Relaxed structures from a DFT study of these cases:
- a Si vacancy near the interface of nitrided SiO2 on 4H-SiC(11-20)
- a Si vacancy with added 4 H near the interface of nitrided SiO2 on 4H-SiC(11-20)

They can include metastable forms and reference structures, such as a clean host or a free molecule. Learned potentials proposed many of the starting structures, and made any amorphous part.

A periodic cell (C68H8N12O60Si106, charge +6), relaxed in r2SCAN:
254
Lattice="10.6618 0 0 0 10.0772 0 0.2082 1.0451 27.3764" pbc="T T T"
C 2.73 2.136 0.55
Si 2.639 0.18 0.567
Si 0.951 2.88 0.607
Si 9.95 5.393 0.649
Si 8.023 0.4 0.705
Si 4.592 5.295 0.749
Si 0.934 7.846 0.746
Si 6.199 7.825 0.68
C 6.306 9.696 0.691
Si 6.277 2.861 0.75
N 0.873 4.642 0.847
N 7.858 2.151 0.901
N 6.215 4.612 0.889
N 4.631 7.044 0.908
N 10.014 7.139 0.897
N 1.015 9.607 0.859
C 0.047 2.131 2.127
Si 8.917 2.783 2.148
C 8.944 4.67 2.113
C 7.207 7.177 2.143
C 3.621 9.665 2.125
Si 0.076 0.246 2.155
Si 5.38 0.272 2.176
C 5.357 2.152 2.235
Si 3.584 2.749 2.173
C 3.591 4.646 2.209
Si 1.823 5.277 2.176
Si 7.171 5.293 2.169
C 1.877 7.157 2.215
Si 3.646 7.763 2.181
Si 8.982 7.807 2.157
C 8.965 9.704 2.155
Si 2.725 0.224 3.688
Si 8.075 0.253 3.711
C 2.705 2.121 3.721
C 8.071 2.153 3.743
Si 0.925 2.755 3.696
Si 6.279 2.772 3.736
C 0.943 4.645 3.74
C 6.293 4.664 3.749
Si 4.5 5.278 3.734
Si 9.828 5.286 3.694
C 9.837 7.184 3.742
Si 0.962 7.798 3.73
Si 6.303 7.805 3.702
C 0.946 9.687 3.741
C 6.291 9.694 3.726
C 4.524 7.177 3.764
Si 5.398 0.245 5.245
Si 3.609 2.755 5.249
Si 0.067 0.244 5.26
C 0.062 2.135 5.274
C 5.39 2.135 5.287
Si 8.951 2.765 5.259
C 3.615 4.643 5.286
C 8.95 4.652 5.265
Si 1.837 5.275 5.256
Si 7.176 5.283 5.257
C 1.851 7.171 5.286
C 7.185 7.177 5.273
Si 3.622 7.803 5.263
Si 8.96 7.805 5.255
C 3.621 9.689 5.269
C 8.952 9.69 5.277
C 2.729 2.137 6.827
C 8.058 2.135 6.825
Si 0.953 2.76 6.79
Si 6.285 2.759 6.794
C 0.955 4.647 6.821
C 6.283 4.646 6.819
Si 4.507 5.276 6.797
Si 9.846 5.279 6.778
C 4.515 7.174 6.837
C 9.853 7.173 6.812
Si 0.964 7.802 6.791
Si 6.28 7.809 6.767
C 0.957 9.687 6.832
C 6.285 9.688 6.823
Si 2.727 10.324 6.789
Si 8.064 10.324 6.789
Si 3.613 2.764 8.345
Si 8.954 2.754 8.329
C 8.952 4.641 8.349
Si 1.846 5.276 8.328
Si 7.183 5.263 8.311
C 7.202 7.159 8.346
Si 3.618 7.812 8.33
Si 8.976 7.803 8.308
Si 0.068 10.324 8.342
Si 5.383 10.324 8.318
C 0.064 2.134 8.362
C 5.393 2.135 8.371
C 3.622 4.652 8.369
C 1.858 7.172 8.362
C 3.616 9.693 8.379
C 8.954 9.684 8.364
Si 9.853 5.261 9.847
Si 6.261 7.822 9.751
C 2.724 2.15 9.936
C 8.053 2.126 9.91
Si 6.283 2.747 9.877
Si 0.942 2.757 9.878
C 0.958 4.645 9.897
C 6.284 4.659 9.889
Si 4.506 5.277 9.876
C 4.548 7.175 9.949
C 9.859 7.156 9.868
Si 0.985 7.807 9.867
C 0.948 9.689 9.936
C 6.298 9.664 9.923
Si 2.721 10.336 9.893
Si 8.066 10.318 9.864
Si 8.978 7.758 11.35
Si 8.928 2.738 11.423
C 8.947 4.642 11.434
Si 1.841 5.28 11.402
Si 7.202 5.288 11.357
C 1.879 7.191 11.431
Si 3.665 7.841 11.449
Si 5.38 10.28 11.417
C 5.389 2.12 11.455
C 10.706 2.128 11.452
Si 3.599 2.781 11.457
C 3.636 4.695 11.461
C 8.911 9.646 11.459
C 3.601 9.714 11.487
Si 10.719 10.313 11.456
Si 6.26 2.785 12.938
Si 9.843 5.279 12.933
C 9.849 7.182 12.933
Si 0.995 7.818 12.938
Si 8.005 10.293 12.932
C 7.997 2.107 13.034
Si 0.891 2.745 12.998
C 0.928 4.643 12.972
C 6.266 4.706 12.973
Si 4.501 5.361 12.986
Si 2.698 10.371 13.01
C 2.68 2.176 13.083
C 4.734 7.305 13.122
C 6.253 9.514 13.052
C 0.94 9.697 13.096
C 6.087 7.992 13.362
N 2.027 7.135 14.207
N 7.129 7.305 14.163
N 10.573 2.05 14.343
N 5.278 2.205 14.337
Si 7.222 5.464 14.325
N 3.508 4.712 14.351
Si 1.84 5.396 14.388
Si 8.892 7.795 14.356
N 8.982 9.62 14.418
Si 5.286 10.52 14.358
Si 8.973 2.78 14.52
Si 3.623 2.936 14.507
C 8.94 4.718 14.532
Si 3.546 7.889 14.452
C 3.632 9.731 14.57
Si 10.719 10.402 14.597
H 8.534 9.919 15.292
H 6.644 9.086 15.38
H 6.143 3.889 15.528
H 3.099 10.106 15.453
O 6.395 10.007 15.621
O 0.861 5.266 15.703
O 9.442 7.124 15.722
H 8.382 2.282 15.791
O 6.345 4.829 15.77
O 3.194 2.611 16.048
Si 9.914 5.529 15.951
H 3.792 6.236 16.039
O 4.015 7.208 16.004
O 0.443 9.899 16.091
O 4.126 4.792 17.172
Si 6.328 10.067 17.345
Si 5.71 5.079 17.374
O 9.463 5.082 17.41
Si 3.269 3.394 17.496
O 5.024 9.15 17.523
O 5.902 6.64 17.65
Si 4.607 7.616 17.607
O 6.221 1.52 17.651
O 7.708 9.391 17.654
Si 0.552 9.959 17.769
O 0.45 1.437 18.113
O 1.819 3.638 18.073
O 1.962 9.333 18.248
O 6.425 4.013 18.277
O 10.042 9.136 18.522
O 4.182 2.652 18.6
O 3.436 7.267 18.592
Si 5.782 2.6 18.804
Si 9.816 5.026 19.026
Si 0.902 2.677 19.053
Si 8.533 9.262 19.099
O 0.382 6.039 19.322
O 10.232 3.51 19.392
Si 2.701 8.493 19.45
O 7.833 7.987 19.766
O 8.535 5.486 19.89
O 8.27 10.588 19.966
O 3.957 9.285 20.054
O 6.34 2.285 20.225
O 1.806 2.194 20.269
O 1.713 7.907 20.547
Si 0.595 6.761 20.785
Si 8.364 6.841 20.806
Si 7.223 1.173 21.049
O 9.832 7.408 21.209
O 6.142 10.109 21.432
Si 4.548 9.773 21.513
O 3.758 1.067 21.758
Si 2.348 1.849 21.764
O 0.984 5.67 21.891
O 7.382 6.609 22.03
O 8.049 1.947 22.169
O 1.193 0.95 22.447
O 4.267 8.581 22.543
O 2.644 3.181 22.617
O 9.66 4.094 22.641
O 6.976 4.202 22.944
Si 8.309 3.281 23.091
Si 10.815 5.124 23.191
Si 6.789 5.773 23.323
O 5.26 6.294 23.567
Si 4.922 7.872 23.855
O 10.148 6.357 23.951
O 6.378 8.533 24.029
Si 1.016 10.831 24.055
Si 2.312 3.389 24.195
O 1.191 4.533 24.259
O 10.122 10.728 24.4
O 1.899 9.572 24.51
O 8.576 2.799 24.611
O 7.665 5.979 24.673
O 1.655 2.044 24.8
O 8.874 8.262 25.027
O 7.551 10.53 25.012
O 3.608 3.743 25.071
Si 9.076 6.664 25.101
O 4.008 8.22 25.148
Si 8.896 1.325 25.191
Si 7.42 8.939 25.171
Si 2.843 9.17 25.753
Si 4.054 4 26.59
O 9.526 6.127 26.567
O 6.897 8.395 26.602
O 3.39 10.488 26.605
O 9.191 1.292 26.78
O 5.602 3.476 26.816
H 0.399 3.608 26.763
O 4.112 5.627 26.832
O 1.891 8.362 26.79
H 5.985 11.088 27.169

A periodic cell (C68H8N12O60Si106, charge +5, net moment 1 μB), relaxed in r2SCAN:
254
Lattice="10.6618 0 0 0 10.0772 0 0.2082 1.0451 27.3764" pbc="T T T"
C 2.734 2.127 0.544
Si 2.648 0.171 0.56
Si 0.951 2.868 0.605
Si 9.953 5.385 0.65
Si 8.029 0.393 0.707
Si 4.593 5.286 0.744
Si 0.945 7.834 0.737
Si 6.205 7.816 0.677
C 6.31 9.688 0.692
Si 6.277 2.852 0.751
N 0.876 4.631 0.848
N 7.858 2.143 0.905
N 6.216 4.602 0.889
N 4.636 7.035 0.902
N 10.024 7.131 0.896
N 1.024 9.595 0.859
C 0.05 2.119 2.126
C 8.949 4.66 2.114
C 7.212 7.167 2.139
C 3.623 9.653 2.123
Si 0.082 0.234 2.158
Si 5.385 0.261 2.181
C 5.359 2.142 2.236
Si 3.583 2.739 2.171
Si 8.915 2.773 2.154
C 3.596 4.635 2.206
Si 1.823 5.267 2.18
Si 7.172 5.285 2.172
C 1.882 7.145 2.211
Si 3.653 7.751 2.181
Si 8.99 7.797 2.159
C 8.969 9.693 2.156
Si 2.729 0.212 3.694
Si 8.078 0.242 3.719
C 2.708 2.11 3.718
C 8.074 2.143 3.745
Si 0.923 2.743 3.702
Si 6.276 2.762 3.743
C 0.948 4.633 3.741
C 6.298 4.654 3.749
Si 4.5 5.268 3.739
Si 9.828 5.276 3.702
C 9.84 7.172 3.741
Si 0.967 7.786 3.735
Si 6.309 7.793 3.707
C 0.948 9.675 3.742
C 6.292 9.683 3.724
C 4.526 7.167 3.76
Si 0.068 0.23 5.271
Si 5.4 0.232 5.258
C 0.063 2.123 5.273
C 5.392 2.125 5.286
Si 3.608 2.744 5.257
Si 8.949 2.753 5.27
C 3.619 4.633 5.285
C 8.954 4.641 5.266
Si 1.838 5.263 5.266
Si 7.176 5.275 5.267
C 1.852 7.16 5.284
C 7.184 7.168 5.268
Si 3.627 7.791 5.272
Si 8.96 7.792 5.263
C 3.621 9.678 5.268
C 8.952 9.679 5.279
C 2.729 2.126 6.825
C 8.059 2.124 6.827
Si 0.952 2.748 6.8
Si 6.282 2.749 6.805
C 0.958 4.635 6.821
C 6.287 4.637 6.82
Si 4.51 5.268 6.807
Si 9.847 5.268 6.791
C 4.516 7.166 6.832
C 9.85 7.161 6.814
Si 0.964 7.788 6.802
Si 6.288 7.792 6.783
C 0.955 9.675 6.833
C 6.283 9.677 6.821
Si 2.728 10.311 6.802
Si 8.06 10.31 6.803
Si 8.951 2.741 8.345
Si 1.849 5.265 8.338
Si 7.185 5.263 8.325
C 7.187 7.16 8.339
Si 3.626 7.797 8.346
Si 8.963 7.786 8.32
Si 5.387 10.308 8.338
C 0.063 2.121 8.362
C 5.391 2.123 8.363
Si 3.615 2.755 8.353
C 3.627 4.643 8.368
C 8.954 4.629 8.351
C 1.859 7.161 8.356
C 3.611 9.684 8.378
C 8.948 9.67 8.369
Si 10.723 10.308 8.355
Si 6.288 7.791 9.813
C 2.722 2.146 9.933
C 8.048 2.108 9.911
Si 0.94 2.742 9.889
Si 6.277 2.75 9.871
C 0.963 4.629 9.897
C 6.292 4.644 9.891
Si 9.854 5.243 9.863
Si 4.514 5.275 9.884
C 9.859 7.143 9.868
C 4.54 7.175 9.934
Si 0.972 7.786 9.863
C 0.937 9.673 9.934
C 6.282 9.659 9.924
Si 2.709 10.33 9.899
Si 8.054 10.299 9.882
N 7.304 7.076 11.251
C 5.389 2.164 11.439
Si 8.925 2.702 11.439
C 8.947 4.601 11.435
Si 7.201 5.223 11.382
Si 1.856 5.262 11.407
C 1.851 7.171 11.418
Si 3.614 7.837 11.42
Si 9.022 7.755 11.368
Si 5.354 10.34 11.399
C 10.706 2.102 11.453
Si 3.6 2.788 11.464
C 3.658 4.694 11.465
C 8.909 9.624 11.475
C 3.582 9.719 11.478
Si 10.709 10.29 11.47
H 6.804 7.44 12.117
Si 9.875 5.209 12.934
C 9.857 7.11 12.92
Si 0.976 7.768 12.949
Si 0.895 2.699 13.008
Si 6.261 2.818 12.963
C 0.959 4.602 12.961
C 6.339 4.761 13.017
Si 4.545 5.379 12.992
C 6.149 9.629 13.035
Si 7.976 10.226 12.968
Si 2.687 10.354 13.025
C 7.987 2.063 13.05
C 2.68 2.163 13.089
C 4.589 7.349 13.064
C 0.93 9.647 13.097
C 5.802 8.191 13.219
N 1.98 7.105 14.239
N 10.567 1.948 14.331
N 5.232 2.229 14.279
N 3.539 4.723 14.329
Si 1.877 5.357 14.381
Si 8.89 7.513 14.438
N 8.923 9.456 14.431
Si 5.243 10.563 14.38
Si 9.002 2.713 14.518
Si 3.64 2.957 14.51
Si 7.386 5.43 14.476
Si 3.5 7.868 14.477
C 9.071 4.588 14.561
C 3.612 9.719 14.612
Si 10.668 10.299 14.594
H 8.458 9.7 15.311
H 3.054 10.111 15.471
H 6.881 1.286 15.675
O 1 5.091 15.734
O 9.757 7.024 15.742
O 6.423 10.487 15.685
H 8.382 2.198 15.79
O 6.511 5.134 15.807
H 3.924 6.117 15.936
O 4.076 7.112 15.944
Si 10.063 5.405 15.97
O 3.208 2.618 16.052
O 0.418 9.871 16.102
O 4.228 4.779 17.099
Si 5.843 5.079 17.27
O 5.046 9.077 17.307
Si 6.324 10.027 17.344
O 9.578 4.988 17.431
Si 3.34 3.437 17.481
Si 4.613 7.549 17.551
O 7.719 9.346 17.617
O 5.871 6.603 17.829
Si 0.546 10.018 17.761
O 6.233 1.377 17.963
O 0.442 1.511 18.058
O 1.891 3.674 18.094
O 6.499 3.965 18.194
O 1.967 9.449 18.273
O 3.368 7.326 18.489
O 4.219 2.712 18.626
O 10.052 9.209 18.553
Si 5.813 2.651 18.87
Si 0.959 2.702 19.033
Si 9.887 5.035 19.042
Si 8.527 9.314 19.078
O 0.434 6.08 19.324
Si 2.725 8.541 19.399
O 10.328 3.546 19.484
O 7.869 8.047 19.803
O 8.594 5.527 19.878
O 8.243 10.659 19.919
O 4.032 9.277 19.996
O 1.84 2.134 20.237
O 6.355 2.441 20.334
O 1.763 7.96 20.534
Si 0.648 6.811 20.776
Si 8.415 6.877 20.794
Si 7.235 1.247 21.033
O 9.881 7.436 21.221
O 6.164 10.168 21.418
Si 4.588 9.767 21.466
Si 2.354 1.823 21.738
O 3.745 1.018 21.759
O 1.036 5.722 21.895
O 7.439 6.621 22.026
O 8.113 1.948 22.176
O 1.181 0.956 22.441
O 4.322 8.565 22.496
O 2.66 3.157 22.595
O 9.708 4.119 22.651
O 7.025 4.207 22.941
Si 8.361 3.29 23.082
Si 0.203 5.158 23.18
Si 6.835 5.78 23.302
O 5.303 6.295 23.555
Si 4.953 7.874 23.824
O 10.196 6.377 23.969
O 6.402 8.544 24.023
Si 1.023 10.836 24.045
Si 2.335 3.383 24.17
O 1.245 4.554 24.242
O 10.137 10.716 24.416
O 1.912 9.579 24.5
O 8.616 2.807 24.611
O 7.697 5.987 24.663
O 1.657 2.053 24.79
O 8.894 8.27 25.041
O 7.565 10.537 25.023
O 3.631 3.72 25.06
Si 9.102 6.671 25.098
O 4.022 8.223 25.113
Si 8.913 1.331 25.192
Si 7.437 8.944 25.17
Si 2.859 9.165 25.734
Si 4.06 3.989 26.58
O 9.534 6.123 26.568
O 6.903 8.395 26.597
O 3.401 10.481 26.599
O 9.203 1.296 26.785
O 5.607 3.466 26.816
H 0.403 3.6 26.759
O 4.116 5.615 26.826
O 1.907 8.358 26.779
H 5.993 11.08 27.167

A periodic cell (C68H8N12O60Si106, charge +5, net moment 1 μB), relaxed in r2SCAN:
254
Lattice="10.6618 0 0 0 10.0772 0 0.2082 1.0451 27.3764" pbc="T T T"
C 2.735 2.137 0.549
Si 2.647 0.18 0.569
Si 0.954 2.884 0.613
Si 8.025 0.405 0.715
Si 9.956 5.395 0.658
Si 0.941 7.845 0.748
Si 6.204 7.827 0.683
C 6.308 9.699 0.694
Si 6.28 2.864 0.759
N 0.879 4.645 0.849
Si 4.594 5.296 0.752
N 7.861 2.155 0.905
N 6.218 4.615 0.891
N 4.633 7.047 0.903
N 10.019 7.143 0.897
N 1.021 9.607 0.86
C 0.051 2.134 2.129
C 8.946 4.675 2.116
C 7.209 7.181 2.142
C 3.622 9.667 2.127
Si 0.079 0.249 2.16
Si 5.383 0.276 2.183
C 5.358 2.157 2.239
Si 3.585 2.753 2.179
Si 8.916 2.787 2.158
C 3.594 4.65 2.21
Si 1.823 5.28 2.185
Si 7.171 5.298 2.177
C 1.881 7.16 2.218
Si 3.651 7.764 2.185
Si 8.986 7.81 2.163
C 8.967 9.707 2.16
Si 2.725 0.23 3.696
Si 8.075 0.259 3.722
C 2.705 2.127 3.722
C 8.071 2.16 3.748
Si 0.922 2.761 3.706
Si 6.275 2.779 3.747
C 0.944 4.651 3.744
Si 4.498 5.284 3.742
Si 9.826 5.292 3.706
C 9.837 7.189 3.745
Si 0.963 7.802 3.738
Si 6.306 7.81 3.71
C 0.946 9.693 3.744
C 6.289 9.7 3.728
C 6.295 4.67 3.753
C 4.523 7.183 3.764
Si 0.064 0.25 5.27
Si 5.397 0.252 5.26
C 0.058 2.143 5.276
C 5.388 2.144 5.29
Si 3.605 2.763 5.259
Si 8.945 2.773 5.272
C 3.614 4.652 5.289
C 8.948 4.66 5.27
Si 1.834 5.283 5.268
Si 7.171 5.295 5.27
C 1.848 7.179 5.288
C 7.18 7.188 5.27
Si 3.623 7.81 5.273
Si 8.955 7.811 5.266
C 3.617 9.697 5.27
C 8.948 9.698 5.283
C 2.724 2.147 6.828
C 8.054 2.145 6.83
Si 0.947 2.77 6.801
Si 6.278 2.771 6.807
C 0.951 4.656 6.825
C 6.282 4.659 6.825
Si 4.506 5.291 6.807
Si 9.84 5.29 6.794
C 4.512 7.187 6.832
C 9.845 7.183 6.818
Si 0.958 7.809 6.803
Si 6.286 7.813 6.789
C 0.951 9.696 6.835
C 6.278 9.699 6.823
Si 2.724 10.332 6.801
Si 8.055 10.331 6.804
Si 8.944 2.767 8.344
Si 1.844 5.29 8.337
Si 7.176 5.296 8.33
C 7.173 7.19 8.338
Si 3.627 7.818 8.346
Si 8.953 7.804 8.326
Si 5.387 10.325 8.342
C 5.387 2.144 8.37
C 10.718 2.144 8.365
Si 3.612 2.778 8.35
C 3.62 4.665 8.371
C 8.947 4.654 8.357
C 1.858 7.185 8.358
C 3.608 9.706 8.379
C 8.942 9.692 8.371
Si 10.715 10.331 8.352
C 8.042 2.133 9.913
C 2.715 2.17 9.935
Si 0.934 2.768 9.886
Si 6.274 2.783 9.869
C 0.956 4.653 9.901
C 6.283 4.67 9.901
Si 4.512 5.304 9.879
Si 9.845 5.278 9.864
C 4.538 7.199 9.932
C 9.862 7.174 9.878
Si 0.961 7.81 9.857
Si 6.321 7.786 9.878
C 0.934 9.698 9.934
C 6.28 9.677 9.927
Si 8.045 10.321 9.88
Si 2.702 10.355 9.89
N 7.307 7.091 11.22
C 5.378 2.185 11.444
Si 8.919 2.735 11.429
C 8.935 4.628 11.442
Si 1.85 5.288 11.401
Si 7.199 5.339 11.365
C 1.845 7.195 11.418
Si 8.935 7.753 11.359
Si 3.61 7.864 11.398
Si 5.35 10.359 11.385
C 10.699 2.125 11.457
Si 3.595 2.815 11.454
C 3.651 4.718 11.47
C 8.908 9.642 11.47
C 3.577 9.746 11.475
Si 10.696 10.309 11.459
Si 6.264 2.846 12.936
Si 9.873 5.232 12.92
C 9.837 7.129 12.924
Si 0.962 7.793 12.936
Si 7.969 10.236 12.942
C 7.979 2.078 13.049
Si 0.889 2.721 13.004
C 0.957 4.626 12.971
C 6.331 4.781 13.018
Si 4.547 5.417 12.97
C 4.605 7.383 13.043
C 6.147 9.643 13.032
Si 2.684 10.381 13.011
C 2.679 2.19 13.089
C 0.927 9.671 13.094
C 5.813 8.211 13.167
N 1.976 7.14 14.234
N 10.564 1.962 14.343
N 5.255 2.305 14.324
N 3.545 4.768 14.357
Si 1.867 5.395 14.383
Si 7.417 5.472 14.397
Si 8.919 7.555 14.444
Si 3.498 7.915 14.425
N 8.915 9.46 14.436
Si 5.253 10.602 14.372
Si 8.997 2.719 14.499
Si 3.618 2.987 14.502
C 9.061 4.597 14.562
C 3.618 9.76 14.605
Si 10.673 10.31 14.591
H 8.459 9.712 15.317
H 6.091 3.907 15.44
H 3.05 10.14 15.462
H 6.987 1.253 15.642
O 0.99 5.125 15.742
H 3.944 6.116 15.75
O 6.448 10.499 15.672
H 8.358 2.212 15.778
O 6.423 4.773 15.795
O 9.736 7.04 15.763
O 4.101 7.104 15.868
O 3.193 2.63 16.047
Si 10.051 5.416 15.971
O 0.416 9.861 16.1
O 4.184 4.746 17.183
O 5.08 9.055 17.255
Si 6.343 10.025 17.321
Si 5.771 5.005 17.374
O 9.537 4.977 17.418
Si 3.286 3.389 17.505
Si 4.645 7.527 17.454
O 5.944 6.575 17.637
O 7.736 9.352 17.611
Si 0.558 9.964 17.761
O 6.215 1.365 17.964
O 0.456 1.449 18.089
O 1.841 3.638 18.104
O 1.983 9.367 18.241
O 6.447 3.934 18.31
O 3.455 7.28 18.452
O 4.169 2.641 18.636
O 10.058 9.166 18.558
Si 5.754 2.578 18.927
Si 9.857 4.998 19.032
Si 0.92 2.662 19.058
Si 8.532 9.29 19.081
O 0.425 6.017 19.308
Si 2.765 8.476 19.37
O 10.266 3.495 19.457
O 7.86 8.018 19.785
O 8.574 5.505 19.87
O 8.233 10.627 19.93
O 4.055 9.224 19.985
O 1.813 2.144 20.269
O 6.296 2.36 20.381
O 1.798 7.875 20.488
Si 0.653 6.761 20.754
Si 8.415 6.858 20.791
Si 7.226 1.19 21.066
O 9.893 7.415 21.182
O 6.168 10.099 21.444
Si 4.583 9.721 21.47
O 3.744 0.985 21.712
Si 2.358 1.801 21.756
O 1.026 5.683 21.882
O 7.447 6.61 22.029
O 8.104 1.924 22.182
O 1.19 0.934 22.458
O 4.298 8.534 22.507
O 2.694 3.124 22.614
O 9.703 4.093 22.639
O 7.024 4.196 22.929
Si 8.354 3.273 23.085
Si 0.195 5.131 23.178
Si 6.837 5.767 23.308
O 5.304 6.281 23.555
Si 4.946 7.857 23.841
O 10.187 6.355 23.957
O 6.392 8.532 24.026
Si 1.029 10.823 24.066
Si 2.346 3.369 24.184
O 1.243 4.531 24.229
O 10.14 10.713 24.424
O 1.92 9.568 24.511
O 8.613 2.799 24.611
O 7.7 5.967 24.665
O 1.666 2.041 24.803
O 8.887 8.257 25.021
O 7.567 10.529 25.006
O 3.634 3.727 25.07
Si 9.104 6.661 25.099
O 4.02 8.211 25.127
Si 8.91 1.323 25.199
Si 7.434 8.937 25.171
Si 2.862 9.161 25.755
Si 4.063 3.998 26.594
O 9.544 6.129 26.567
O 6.908 8.402 26.602
O 3.402 10.483 26.606
O 9.193 1.293 26.788
O 5.611 3.477 26.82
H 0.409 3.611 26.765
O 4.119 5.625 26.83
O 1.903 8.361 26.791
H 5.99 11.094 27.172
